Simulation summary

Calculations on a surface Hf atom (bonded to 6 O, and to Cl of the adsorbate; 0.9 Å below the adsorbate-free surface's top heavy atom) beside the adsorbed product of the step SiMe3Cl → SiMe3* + Cl* on bare monoclinic HfO2(-111) (coverage 0.76 per nm²) with PBEsol ΔSCF on r2SCAN+rVV10 geometries (remark: its lab check passed, but had no case like this; its calibration, in a metal, may not carry over; the product may have lower forms; less sure for a transition metal in a compound) yield a core-level Hf 4f7/2 binding energy (from the vacuum level of the adsorbate-free surface, calibrated to one measured line) of 21.39 eV.